{"formula": "CrBAsO", "sg": "Pmc21", "xc": "r²SCAN", "elastic constant (C44) [GPa]": 69.4, "elastic constant (C55) [GPa]": 66.7, "elastic constant (C66) [GPa]": 71.7}
{"formula": "CoSO4·H2O", "sg": "C2/c", "xc": "r2SCAN+U", "elastic constant (C46) [GPa]": 7.3}
{"formula": "CaCu4Al2", "sg": "I4/mmm", "xc": "r²SCAN", "elastic constant (C11) [GPa]": 183, "elastic constant (C12) [GPa]": 86.6, "elastic constant (C13) [GPa]": 43.7, "elastic constant (C33) [GPa]": 209, "elastic constant (C44) [GPa]": 44.7, "elastic constant (C66) [GPa]": 38.9}
{"formula": "Ir4PdIn5", "sg": "P4/mmm", "xc": "r²SCAN", "elastic constant (C11) [GPa]": 283, "elastic constant (C12) [GPa]": 111, "elastic constant (C13) [GPa]": 157, "elastic constant (C33) [GPa]": 222, "elastic constant (C44) [GPa]": 79.6, "elastic constant (C66) [GPa]": 72.0}
{"formula": "NiC8H12S4", "sg": "P-1", "xc": "r2SCAN+rVV10", "elastic constant (C24) [GPa]": -12.2, "elastic constant (C25) [GPa]": -4.5, "elastic constant (C26) [GPa]": 6.6, "elastic constant (C34) [GPa]": -0.3, "elastic constant (C35) [GPa]": 0.1, "elastic constant (C36) [GPa]": 0.2}
{"formula": "WFe4Ir", "sg": "F-43m", "xc": "r²SCAN", "elastic constant (C11) [GPa]": 332, "elastic constant (C12) [GPa]": 179, "elastic constant (C44) [GPa]": 136}
{"formula": "Zr2FeSi2", "sg": "C2/m", "xc": "r²SCAN", "elastic constant (C11) [GPa]": 256, "elastic constant (C12) [GPa]": 125, "elastic constant (C13) [GPa]": 46.8, "elastic constant (C22) [GPa]": 240, "elastic constant (C23) [GPa]": 93.2, "elastic constant (C33) [GPa]": 294}
{"formula": "pyrochlore Bi2Ir2O7", "xc": "r²SCAN", "elastic constant (C11) [GPa]": 315, "elastic constant (C12) [GPa]": 150, "elastic constant (C44) [GPa]": 93.3}